DFT results

According to r2SCAN, Pb substituting for Al (site 2 of 3) in GaAlP2 in C2 (1 in 9) has a length of lattice vector a of 5.501 Å, a b-axis lattice constant of 16.53 Å, a c-axis lattice parameter of 5.512 Å, an average bond length at the dopant site (4 nearest neighbors) of 2.655 Å and a volumetric strain based on volume per atom of 2.308 %.

At the r2SCAN level, a neutral S vacancy in Li2Cu2TiS4 in I-42m (36-atom cell) shows a calculated largest energy gap near the Fermi level of 1.576 eV and a calculated E_LUMO − E_HOMO of 1.576 eV.

At the HSE06 level, Fe₅Sn(101̄0) surface in P3̄m1 (3.5 Å film) shows a magnetization M of 2.61 μ_B/atom.

At the PET-OMat-S (machine-learned potential) level, Ni on the Ru site in skutterudite BaRu₄Sb₁₂ (1 in 8) shows a ΔE_sub of -0.09 eV.